Simulation summary

tetragonal ordered Ba0.25Sr0.75S (P4/mmm) was studied in r2SCAN+rVV10 (remark: without LO-TO splitting), where its highest optical phonon frequency at Γ equals 259 cm-1.
triclinic AgCN4H4 (P-1) was studied in r2SCAN+rVV10 (remark: without LO-TO splitting), where its highest optical phonon frequency at Γ equals 3467 cm-1.
monoclinic TlHgO (C2/m) was studied in r2SCAN+rVV10 (remark: without LO-TO splitting), where its highest optical phonon frequency at Γ equals 540 cm-1.
Within r²SCAN, c-Zr3N4 (remark: without LO-TO splitting) is found to have a highest optical phonon frequency at Γ of 676 cm-1.
cubic Cs2TlMoF6 (Fm-3m) was studied in r2SCAN+U (remark: has imaginary modes; without LO-TO splitting), where its highest optical phonon frequency at Γ equals 523 cm-1.
orthorhombic Ca3SbP (Pmmn) was studied in r2SCAN+rVV10 (remark: without LO-TO splitting), where its highest optical phonon frequency at Γ equals 276 cm-1.
trigonal BaGeTeO6 (P-31c) was studied in r²SCAN (remark: without LO-TO splitting), where its highest optical phonon frequency at Γ equals 733 cm-1.
Within r2SCAN+rVV10, orthorhombic SbSBr (Pnma) (remark: without LO-TO splitting) is found to have a highest optical phonon frequency at Γ of 326 cm-1.
Within r2SCAN+U, hexagonal Zn2Mo3O8 (P6_3mc) (remark: without LO-TO splitting) is found to have a highest optical phonon frequency at Γ of 848 cm-1.
Within r²SCAN, monoclinic AgSnO(PO4) (C2/c) (remark: without LO-TO splitting) is found to have a highest optical phonon frequency at Γ of 1038 cm-1.
tetragonal NaCuTe (P4/nmm) was studied in r²SCAN (remark: has imaginary modes; without LO-TO splitting), where its highest optical phonon frequency at Γ equals 166 cm-1.
Within r2SCAN+rVV10, tetragonal ordered Mg0.2Cd0.8Te (I-4m2) (remark: without LO-TO splitting) is found to have a highest optical phonon frequency at Γ of 271 cm-1.
half-Heusler ZrIrAs (F-43m) was studied in r²SCAN (remark: without LO-TO splitting), where its highest optical phonon frequency at Γ equals 220 cm-1.
Within r2SCAN+U, orthorhombic Ni2PdO4 (Cmmm) (remark: without LO-TO splitting) is found to have a highest optical phonon frequency at Γ of 608 cm-1.
güggenite (Cu2MgO3) was studied in PBEsol+U (remark: without LO-TO splitting), where its highest optical phonon frequency at Γ equals 574 cm-1.
orthorhombic CaYAgTe3 (Pnma) was studied in r2SCAN+rVV10 (remark: without LO-TO splitting), where its highest optical phonon frequency at Γ equals 196 cm-1.
Within r²SCAN, orthorhombic AgRhSnS4 (Imma) (remark: without LO-TO splitting) is found to have a highest optical phonon frequency at Γ of 381 cm-1.
Within r²SCAN, monoclinic Ba2Zn2(PO4)2(TeO3) (P2_1/c) (remark: without LO-TO splitting) is found to have a highest optical phonon frequency at Γ of 1099 cm-1.
monoclinic Rb2(H3PO4)(SeO4) (Pc) was studied in r²SCAN (remark: without LO-TO splitting), where its highest optical phonon frequency at Γ equals 2752 cm-1.
tetragonal Ba2ZnF6 (I4/mmm) was studied in r²SCAN (remark: without LO-TO splitting), where its highest optical phonon frequency at Γ equals 474 cm-1.
trigonal Ba3SrFe2O9 (P-3m1) was studied in r2SCAN+U (remark: has imaginary modes; without LO-TO splitting), where its highest optical phonon frequency at Γ equals 683 cm-1.
Within r2SCAN+U, monoclinic CoB2O4 (C2/c) (remark: without LO-TO splitting) is found to have a highest optical phonon frequency at Γ of 1124 cm-1.
BaLaCuTe3 (Pnma) was studied in r2SCAN+rVV10 (remark: without LO-TO splitting), where its highest optical phonon frequency at Γ equals 162 cm-1.
Within r²SCAN, tetragonal SrSm2Al2O7 (I4/mmm) (remark: without LO-TO splitting) is found to have a highest optical phonon frequency at Γ of 721 cm-1.